{"formula": "SiO2(101) (α-cristobalite, 4.9 single silanols/nm²)", "case": "band of the torsion of OH2 bonded to La (mixed with the rock of OH2 bonded to La; one mode per cell) at the reacting site after the step La-O-H* + Hf(NMe2)4 → La-O-Hf(NMe2)3* + HNMe2 (earlier: LaCp3 binds at O-H and loses Cp as CpH, then H2O replaces the grafted group's Cp with OH, releasing CpH (twice)), 1.6 nm² surface cell", "xc": "DFT-PBEsol", "remark": "not checked against measurements; another conformer than in r2SCAN+rVV10; other bonds also changed, which the equation doesn't show; the product may have lower forms; rough, from few k-points", "I_IR per cell (in-plane, x + y) [km/mol]": 51}